With r2SCAN+rVV10, we obtain for Mn₃SeS₂ (I4/mmm, No. 139) a volumetric mass density of 4.75 g cm⁻³, an energy relative to competing phases of 32 meV per atom and a cohesive energy of the solid of 4.22 eV atom⁻¹.